DFT results

otherwise hydrogen-covered silicon (111) face, band of the antisymmetric deformation of GeH3 bonded to Si (2 modes per cell) at the reacting site after the step GeH4(g) → GeH3* + H* (at two neighbouring top atoms (bare Si and bare Si)), supercell cross-section 1.2 nm²; r²SCAN+rVV10 (remark: the product may have lower forms); harmonic wavenumber (intensity-weighted mean) 877 cm-1; harmonic wavenumber with D in place of H 624 cm-1
hydroxylated MgO(111), with 13.1 bridging OH per nm², band of the O-H stretch of OH bonded to three Mg (12 modes per cell), supercell cross-section 0.9 nm²; r²SCAN+rVV10 (remark: such values missed their lab check in r2SCAN+rVV10); harmonic wavenumber (intensity-weighted mean) 3906 cm-1; anharmonic wavenumber (Morse estimate) 3718 cm-1; harmonic wavenumber with D in place of H 2844 cm-1
amorphous SiO2 with 4.1 OH per nm², band of the Si-O stretch of OH bonded to Si (mixed with the motion of the slab's own bonds; 3 modes per cell), 1.5 nm² cell; rev-vdW-DF2 (remark: such values missed their lab check in r2SCAN+rVV10; one small patch, and a learned potential made the glass); harmonic wavenumber (intensity-weighted mean) 908 cm-1
gaseous SeO2⁺, doublet, cation of: selenium dioxide; ωB97X-D3(BJ); harmonic wavenumber (mode 1 of 3 in ascending order) 265 cm-1; harmonic wavenumber (mode 2 of 3 in ascending order) 738 cm-1; harmonic wavenumber (mode 3 of 3 in ascending order) 1124 cm-1
gaseous RuBr3⁻, quintet, anion of: ruthenium tribromide; ωB97X-D3(BJ); harmonic wavenumber (mode 1 of 6 in ascending order) 46 cm-1; harmonic wavenumber (mode 2 of 6 in ascending order) 46 cm-1; harmonic wavenumber (mode 3 of 6 in ascending order) 66 cm-1; harmonic wavenumber (mode 4 of 6 in ascending order) 187 cm-1; harmonic wavenumber (mode 5 of 6 in ascending order) 247 cm-1; harmonic wavenumber (mode 6 of 6 in ascending order) 247 cm-1
bixbyite In2O3 in Ia-3, interstitial N, charge +3, C2 symmetry, local vibrational mode: the 2nd highest of 3, an asymmetric O-N-O stretch; PBEsol at r²SCAN's lattice (remark: its lab check passed, but had no case like this); harmonic wavenumber 1223 cm-1
zinc blende InP in F-43m, C–S complex (C_P–S_P), charge 0, Cs symmetry, local vibrational mode: the highest of 3, mainly a stretch of In-C; HSE06 at r²SCAN's lattice; harmonic wavenumber (64-site cell, one k-point) 561 cm-1
hydroxylated α-Al2O3(0001) (15.3 bridging OH/nm²), band of the O-H stretch of OH bonded to two Al (the lower in wavenumber of 2 such; one mode per cell) at the reacting site before the step O-H* + SiH2Cl2 → O-SiH2Cl* + HCl, supercell cross-section 1.4 nm²; r²SCAN+rVV10 (remark: such values missed their lab check in r2SCAN+rVV10); harmonic wavenumber 3806 cm-1; anharmonic wavenumber (Morse estimate) 3619 cm-1; harmonic wavenumber with D in place of H 2769 cm-1
NH2/NH-terminated β-Si3N4(0001) (6.0 NH2 nm⁻², 6.0 NH nm⁻²), band of the N-H stretch of weakly hydrogen-bonded NH bonded to two Si (mixed with the N-H stretch of hydrogen-bonded NH bonded to two Si; one mode per cell) at the reacting site after the step Mo(CO)6 → Mo(CO)5* + CO, supercell cross-section 1.5 nm²; PBEsol (remark: such values missed their lab check in r2SCAN+rVV10; the product may have lower forms); harmonic wavenumber 3353 cm-1
monoclinic HfO2 in P21/c, In–S complex (In_Hf–S_O), charge +3, at a 4-fold site of O, C1 symmetry, local vibrational mode: the highest of 2, mainly a stretch of O-S; HSE06 at r²SCAN's lattice (remark: its lab check passed, but had no case like this; may lie within the host's longitudinal optical band); harmonic wavenumber 903 cm-1
fully H-covered Ge(110) surface (one terminal H per first-layer Ge), band of the Ge-H stretch of GeH bonded to three Ge (12 modes per cell), supercell cross-section 1.4 nm²; rev-vdW-DF2; harmonic wavenumber (intensity-weighted mean) 1967 cm-1
hexagonal GaN, As–P complex (As_N–P_N), charge +2, C1 symmetry, local vibrational mode: the highest of 2, in a phonon gap; RPBE at r²SCAN's lattice (remark: its lab check passed, but had no case like this); harmonic wavenumber 457 cm-1
ZrHfO4 in Pc, Sc–H complex (Sc_Hf–H_i), polar orthorhombic phase, Hf and Zr in alternate (001) planes, charge 0, C1 symmetry, local vibrational mode: the 3rd highest of 3, a bend or wag of H across its bond to O; PBEsol at r²SCAN's lattice (remark: may lie within the host's longitudinal optical band); harmonic wavenumber 773 cm-1
4H-SiC in P63mc, Mg on Si's site next to interstitial H, 4H polytype, charge -1, Cs symmetry, local vibrational mode: the 2nd highest of 3, a bend or wag of H across its bond to C; HSE06 at r²SCAN's lattice; harmonic wavenumber 1269 cm-1